Computed values

At the r2SCAN meta-GGA level, cubic SrYRh4 (space group F-43m) shows an imaginary dielectric function ε2 (interband only) at 3 eV of 15 and an imaginary dielectric function ε2 (interband only) at 5 eV of 6.2. According to r2SCAN meta-GGA, BaMg6Sn4 (space group P-6m2) has an imaginary dielectric function ε2 (interband only) at 3 eV of 22 and an imaginary dielectric function ε2 (interband only) at 5 eV of 3.6.